Simulation summary

At the r2SCAN level, Pa6NpN12 (R-3) shows a conduction-band effective mass of 37.00 mₑ. According to r2SCAN+rVV10, CsInGa2Cl8 (P-3) has a conduction-band effective mass of 0.60 mₑ. According to r2SCAN, Sr2ZnPN (P21/m) has a conduction-band effective mass of 0.84 mₑ. At the r2SCAN level, Na4Ag2BiAs (Amm2) shows a conduction-band effective mass of 0.32 mₑ. According to r2SCAN+U, CrP2O6 (C2/c) has a conduction-band effective mass of 4.90 mₑ. According to r2SCAN, RaBi2F12 (P1) has a conduction-band effective mass of 1.50 mₑ. At the r2SCAN+rVV10 level, C10H12I4N2Pb (P21/c) shows a conduction-band effective mass of 0.50 mₑ. At the r2SCAN level, Pb4LaSb3O13 (R3m) shows a conduction-band effective mass of 0.40 mₑ. According to r2SCAN, KAu(SO4)2 (P-1) has a conduction-band effective mass of 14.00 mₑ. According to r2SCAN+rVV10, Tl2CaPaTe4 (P2/m) has a conduction-band effective mass of 5.40 mₑ. At the r2SCAN level, KCuRe2O8 (P-3) shows a conduction-band effective mass of 3.40 mₑ. At the r2SCAN level, Ba3La2MoO9 (P-3m1) shows a conduction-band effective mass of 1.40 mₑ. According to r2SCAN+U, Cs4CdNi3F12 (R-3m) has a conduction-band effective mass of 10.00 mₑ. At the r2SCAN+rVV10 level, Ba2BiPaS6 (C2/m) shows a conduction-band effective mass of 8.60 mₑ. According to r2SCAN+rVV10, C17H11N3 (P-1) has a conduction-band effective mass of 5.30 mₑ. According to r2SCAN+rVV10, Zn4(P2S6)3 (C2/m) has a conduction-band effective mass of 2.40 mₑ.